First-principles data

formula	space group	functional	G [GPa]	Young's modulus of elasticity [GPa]	experimental value
La2Cu7Al3	P2/m	r2SCAN	49	127	-
ZrNiAs	Pnma, #62	r2SCAN	77	201	-
Nd2GeS	C2/c, #15	r2SCAN	45	112	-
Li3GaF6	R3, #146	r2SCAN	35	89	-
ScRe2O6	P21/c, #14	r2SCAN+rVV10	120	310	-
Zr7Pd3	P4/mmm, #123	r2SCAN	49	130	-
Hg2BeTe3	Cmc21, #36	r2SCAN	20	52	-
Zr4NiIr	I422, #97	r2SCAN	25	71	-
Ni2ZnSi	Fm-3m, #225	r2SCAN	54	148	-
Li2SiO3	Cmc21, #36	r2SCAN	55	135	-
GeS2	I-42d, #122	r2SCAN	16	40	GeS2 (amorphous): shear modulus = 8.9 GPa, Young's modulus = 20 GPa
ErAuGe	P63mc, #186	r2SCAN	51	132	-
Zr6ZnGa	Pm-3	r2SCAN	60	151	-
Mn24BrF47	P1, #1	r2SCAN+U	25	68	-
YZr5N4	C2/m, #12	r2SCAN	105	263	-
ZrRuH3	Cmcm	r2SCAN+rVV10	72	188	-
HfCu2P2	P-3m1	r2SCAN	70	180	-
Y4ZrN5	I4/mmm, #139	r2SCAN	137	329	-
Fe6Sn23	Fm-3m, #225	r2SCAN	24	63	-
ThNi3Si2	Imma	r2SCAN	76	199	-
Cu3AsTe4	P-43m, #215	r2SCAN	18	50	-
La6WO12	R-3, #148	r2SCAN+rVV10	55	146	-
K3Zn2F7	I4/mmm, #139	r2SCAN	28	74	-
NdTiGe	P4/nmm, #129	r2SCAN	49	122	-